First-principles data

With DFT (r2SCAN), we obtain for DyRhIn₅ [P4/mmm, #123] a density of 8.75 g/cm³, an energy above competing phases of -24 meV/atom and a states at Fermi level of 0.33 per eV per atom.

Calculations on BaSrFe4O8 [Cmc21] with DFT (r2SCAN) yield a formation energy of -2.17 eV per atom.

With DFT (r2SCAN), we obtain for Mg(OH)₂·H₂O [Cc, #9] a volume of 6.9 Å³ per atom.

With DFT (PBE), we obtain for Ta₇Re₃Ni₆B₂ [Amm2, #38] a formation energy of -0.45 eV per atom.

With DFT (r2SCAN), we obtain for PtGeS [R3, #146] a density of 9.69 g/cm³ and a cohesive energy of 4.84 eV/atom.

Calculations on FeOsCl₆ [R3̄, #148] with r2SCAN+U yield an energy above competing phases of 71 meV/atom.

With PBEsol+DMFT at 600 K, we obtain for TiMoBr₂Cl₄ [C2/m, #12] a magnetic ions' share of the states at the poorer edge of that gap of 39 %.

Calculations on Li₂Mg₄NiMnO₈ [I4/mmm, #139] with r2SCAN+rVV10 yield a formation energy of -2.42 eV per atom.

Calculations on Th₃O₄NH [P3m1, #156] with hybrid DFT (HSE06) yield a calculated least direct gap of 4.17 eV.

With PBE+U, we obtain for MnMoO₄ (manganese(II) molybdate) [I4₁/a, #88] a largest atomic moment of 4.42 μB, a magnetisation of 0.00 T and a lead of parallel spins over the best other order of -2 meV per magnetic atom.

With DFT (r2SCAN), we obtain for Fe₂TiS₄ [I4̄2m, #121] a formation energy of -0.84 eV per atom.

With DFT (PBE), we obtain for Ba2LaMoO6 [Fm-3m] a net magnetic moment of 0.00 μB per atom.